Computed values

We ran transition-state theory on r2SCAN+rVV10 on the reaction [C2H3O2]* + MoF6 → F* + [C2H3O2]MoF5 at a full inhibitor layer of acetic acid (bound by AcOH + OH* → C2H3O2* + H2O; 3.4 per nm²), less one molecule per cell, on a-SiO2 with an OH site density of 4.1 sites/nm² (surface cell area 1.45 nm², p = 10 Pa) (remark: not checked against measurements; from a constrained structure, not a true saddle; one patch of a glass that a learned potential made; the slab has a lower form; with estimated vibrations) and found that its log10 of the net turnover frequency in s⁻¹ at 250 °C, neglecting competing reactions is -3.6, its log10 of the net turnover frequency in s⁻¹ at 400 °C, neglecting competing reactions is -2.7 and its log10 of the net turnover frequency in s⁻¹ at 550 °C, neglecting competing reactions is -2.2.